Calculated properties

Crystal; Symmetry; Case; Method; Remark; Result
BaSr2P2O8; No. 166; neutral P monovacancy, supercell of 26 atoms; DFT (PBE); -; "total spin moment ms of the cell 1 Bohr magnetons; largest single-site spin moment (m_max) 0.204 Bohr magnetons"
LaYO3; P3m1; neutral Li interstitial, 30-atom cell; DFT (PBEsol); doubtful; total spin moment ms of the cell 0.998 Bohr magnetons
GaBP2; P3m1; Se substituting for P (next to 3 B and 1 Ga), under +0.5% of biaxial strain in the (0001) plane, 1 in 18; DFT (PBEsol); doubtful; "total spin moment ms of the cell 0.329 Bohr magnetons; largest single-site spin moment (m_max) 0.024 Bohr magnetons"
Y2O3; No. 167; Hg at the Y position, 1 out of 12; LAK; -; "total spin moment ms of the cell 1 Bohr magnetons; largest single-site spin moment (m_max) 0.133 Bohr magnetons"